{"compound": "divanadium nitride", "space_group": "P3̄1m, trigonal", "system": "vacancy-assisted Ta migration, substituting for V, as a complex with a vacant V site", "method": "DFT (r2SCAN)", "remark": "not checked against measurements; activation energies built on it missed their lab check", "migration barrier within the (001) plane [eV]": 2.78, "upper bound on the 3D migration barrier [eV]": 2.94, "highest saddle-point energy for solute jumps, relative to the most stable solute–vacancy pair [eV]": 2.70}
{"compound": "IrAl", "space_group": "Pm3̄m, cubic", "system": "vacancy-assisted Fe migration, on the Al sublattice, in a pair with one Al vacancy", "method": "DFT (r2SCAN)", "remark": "not checked against measurements; the ideal crystal is unstable in this method; activation energies built on it missed their lab check", "barrier to long-range 3D migration [eV]": 2.78, "highest saddle-point energy for solute jumps, relative to the most stable solute–vacancy pair [eV]": 2.78}
{"compound": "Ni2Al3", "space_group": "P-3m1", "system": "Nb migration by the vacancy mechanism, on Ni's site, paired with a vacancy of Ni", "method": "RPBE on r2SCAN geometries", "remark": "not checked against measurements; an upper bound; activation energies built on it missed their lab check", "migration barrier within the (001) plane [eV]": 2.11, "upper bound on the 3D migration barrier [eV]": 2.55, "highest saddle-point energy for solute jumps, relative to the most stable solute–vacancy pair [eV]": 1.95}
{"compound": "diffusion of the pair of substitutional Cl and a vacancy on Ru sites in bulk CsCl-type RuAl", "method": "RPBE", "remark": "not checked against measurements", "migration energy [eV]": 2.15}
{"compound": "rhodium aluminide", "space_group": "Pm3̄m, cubic", "system": "vacancy-assisted Mg migration, on the Al sublattice, in a pair with one Al vacancy", "method": "optB86b-vdW on r2SCAN geometries", "remark": "not checked against measurements; activation energies built on it missed their lab check", "barrier to long-range 3D migration [eV]": 2.03, "highest saddle-point energy for solute jumps, relative to the most stable solute–vacancy pair [eV]": 2.03}
{"compound": "vacancy diffusion on the O sublattice along the (120) twin boundary of monoclinic HfO₂", "system": "charge +2", "method": "DD-PBE0", "remark": "the same calculation in r2SCAN missed its lab check; no finite-size charge correction", "Em along [001] [eV]": 0.84, "migration barrier in the plane, perpendicular to [001] [eV]": 1.15, "migration barrier along the easiest direction, referenced to bulk [eV]": 0.01}
{"compound": "zirconium disilicide", "space_group": "Cmcm, orthorhombic", "system": "vacancy-assisted Pt migration, substitutional on the Si site, bound to V_Si, lattice parameters c < a < b", "method": "PBEsol on r2SCAN geometries", "remark": "not checked against measurements; activation energies built on it missed their lab check", "Em along [001] [eV]": 1.82, "upper bound on Em for in-plane migration in (010) [eV]": 1.87, "upper bound on the 3D migration barrier [eV]": 2.33, "highest saddle-point energy for solute jumps, relative to the most stable solute–vacancy pair [eV]": 1.69}
{"compound": "ScAl", "space_group": "Pm3̄m, cubic", "system": "Al vacancy diffusion, diffusion of the material's own atoms", "method": "PBEsol on r2SCAN geometries", "remark": "not checked against measurements; the whole cell distorts, so it may depend on the cell's size; an upper bound; activation energies built on it missed their lab check", "barrier to long-range 3D migration [eV]": 2.57}
{"compound": "diffusion of the pair of substitutional Cl and a vacancy on Al sites along the Σ11 (113)[1-10] symmetric tilt grain boundary in L12 Al3Sc", "method": "RPBE", "remark": "not checked against measurements; a lower path may exist", "Em along [11̄0] [eV]": 1.64, "Em along [332̄] [eV]": 1.84, "migration barrier along the easiest direction, referenced to bulk [eV]": 0.23, "migration barrier in the easiest direction minus the bulk's, plus the segregation energy [eV]": -0.62}
{"compound": "titanium disilicide", "space_group": "Fddd, orthorhombic", "system": "vacancy-assisted Be migration, on the Si sublattice, in a pair with one Si vacancy, cell setting with a < b < c", "method": "PBEsol on r2SCAN geometries", "remark": "not checked against measurements; activation energies built on it missed their lab check", "barrier to long-range 3D migration [eV]": 0.69, "highest saddle-point energy for solute jumps, relative to the most stable solute–vacancy pair [eV]": 0.69}
{"compound": "quartz-type germanium dioxide", "system": "Sb interstitial migration, path: the lowest for long-range travel along one line, charge +3", "method": "hybrid DFT (HSE06)", "remark": "not checked against measurements", "migration barrier [eV]": 0.84}
{"compound": "titanium silicon carbide", "space_group": "P6₃/mmc, hexagonal", "system": "vacancy-assisted La migration, on the Si sublattice, in a pair with one Si vacancy", "method": "RPBE on r2SCAN geometries", "remark": "not checked against measurements; activation energies built on it missed their lab check", "migration barrier within the (001) plane [eV]": 0.62, "highest saddle-point energy for solute jumps, relative to the most stable solute–vacancy pair [eV]": 0.37}
{"compound": "diffusion of the pair of substitutional Ni and a vacancy on Al sites in bulk θ-CuAl2", "method": "DFT (r2SCAN)", "remark": "not checked against measurements", "migration energy [eV]": 0.87}
{"compound": "RuSi", "space_group": "Pm-3m", "system": "Cr migration by the vacancy mechanism, on Ru's site, paired with a vacancy of Ru", "method": "PBEsol on r2SCAN geometries", "remark": "not checked against measurements; an upper bound; sensitive to the numerical settings; activation energies built on it missed their lab check", "barrier to long-range 3D migration [eV]": 3.59, "highest saddle-point energy for solute jumps, relative to the most stable solute–vacancy pair [eV]": 3.34}
{"compound": "hafnium diboride", "space_group": "P6/mmm, hexagonal", "system": "vacancy-assisted Y migration, on the Hf sublattice, in a pair with one Hf vacancy", "method": "DFT (r2SCAN)", "remark": "not checked against measurements; activation energies built on it missed their lab check", "migration barrier within the (001) plane [eV]": 6.53, "upper bound on the 3D migration barrier [eV]": 9.62, "highest saddle-point energy for solute jumps, relative to the most stable solute–vacancy pair [eV]": 5.23}
{"compound": "Ti₂AlC", "space_group": "P6₃/mmc, hexagonal", "system": "Ni interstitial migration", "method": "PBEsol on r2SCAN geometries", "remark": "not checked against measurements", "migration barrier within the (001) plane [eV]": 0.69, "upper bound on the 3D migration barrier [eV]": 5.76, "transition-state solution energy of Ni, highest saddle, vs. elemental bulk Ni [eV]": 0.68}